Computed values

At the r²SCAN+D3(BJ) level, a neutral missing H atom in H2Ti6O13 (C2/m) (supercell of 42 atoms) shows a total spin moment m_s of the cell of 1 Bohr magnetons and a largest local spin magnetic moment μ_spin of 0.706 Bohr magnetons.
At the AM05 level, Ba4CuAu2Zn (Cm) (remark: doubtful: it includes the strain energy of another functional's geometry) shows a Ba4Au3Zn–Ba4Cu3Zn mixing energy (Pmm2 endmembers as reference) of -0.699 meV atom⁻¹.
At the r²SCAN+rVV10 level, Ta at the Sn position in Cu2ZnSnS4 (I-42m) (1 out of 4) (remark: doubtful: the moment doesn't fit the electron count, so bands are partly filled on this k-mesh) shows a computed widest DOS gap near the Fermi level E_F of 0.312 eV and a computed E_gap (HOMO-LUMO) of 0.000 eV.
According to LDA+SOC, CaAg2S2 (P-3m1) has a volume of 19 A^3/atom.